Computed values

V₄Mn₅Al (P4/mmm) by r²SCAN => resistivity × MFP, worst axis 18.7 ×10⁻¹⁶ Ω m², current spin polarisation P 80 %
Mg₃Pd₂PtZn₃ (P6̄2m) by r²SCAN => resistivity × MFP, worst axis 12.3 ×10⁻¹⁶ Ω m²
Ag2In8Ga (C2/m) by r²SCAN => resistivity × MFP, worst axis 14.5 ×10⁻¹⁶ Ω m²
Y₃SnS₂ (P3̄m1) by r²SCAN => resistivity × MFP, worst axis 53.5 ×10⁻¹⁶ Ω m²
Mn₂Pd₄GaSn (R3̄m) by r²SCAN => resistivity × MFP, worst axis 14.1 ×10⁻¹⁶ Ω m², current spin polarisation P 42 %
Ag3InCl7 (Cm) by r²SCAN+rVV10 => resistivity × MFP, worst axis 419 ×10⁻¹⁶ Ω m²
V₄W (R3̄m) by r²SCAN => resistivity × MFP, worst axis 9.53 ×10⁻¹⁶ Ω m²
Nb₂AuAl (I4/mmm) by r²SCAN => resistivity × MFP, worst axis 15.4 ×10⁻¹⁶ Ω m²
YRhAu2 (I4/mmm) by r²SCAN => resistivity × MFP, worst axis 26.8 ×10⁻¹⁶ Ω m²
La₅YCo₃ (C2/m) by r²SCAN => resistivity × MFP, worst axis 39.2 ×10⁻¹⁶ Ω m²
Ce₅Fe₂B₆ (R3̄m) by r²SCAN => resistivity × MFP, worst axis 103 ×10⁻¹⁶ Ω m², current spin polarisation P 22 %
Au₄Al (I4/m) by r²SCAN => resistivity × MFP, worst axis 11.8 ×10⁻¹⁶ Ω m²
Mn₂Pt₈Zn (C2/m) by r²SCAN => resistivity × MFP, worst axis 21.8 ×10⁻¹⁶ Ω m²
Y₂Si₃ (Imm2) by r²SCAN => resistivity × MFP, worst axis 64.3 ×10⁻¹⁶ Ω m²
CaPd₃In₆ (P2₁/m) by r²SCAN => resistivity × MFP, worst axis 26.7 ×10⁻¹⁶ Ω m²
V₃CrC (C2/m) by r²SCAN => resistivity × MFP, worst axis 38.8 ×10⁻¹⁶ Ω m²
HfIrPt (Cmcm) by r²SCAN => resistivity × MFP, worst axis 17.3 ×10⁻¹⁶ Ω m²
Sc₃CoGa₃Sn₂ (P6̄2m) by r²SCAN => resistivity × MFP, worst axis 25.5 ×10⁻¹⁶ Ω m²
La₃RuZn (P1̄) by r²SCAN => resistivity × MFP, worst axis 33.3 ×10⁻¹⁶ Ω m²
Mn₃Al₂Si₃ (P1̄) by r²SCAN => resistivity × MFP, worst axis 83.9 ×10⁻¹⁶ Ω m²
MgNi₂Al₂ (P4/mbm) by r²SCAN => resistivity × MFP, worst axis 15.0 ×10⁻¹⁶ Ω m²
BaPtIn₂ (Cmcm) by r²SCAN => resistivity × MFP, worst axis 23.7 ×10⁻¹⁶ Ω m²
PdZn₄ (Cmmm) by r²SCAN => resistivity × MFP, worst axis 11.3 ×10⁻¹⁶ Ω m²
Sr₂Pd₅Sn₃ (Ibam) by r²SCAN => resistivity × MFP, worst axis 33.4 ×10⁻¹⁶ Ω m²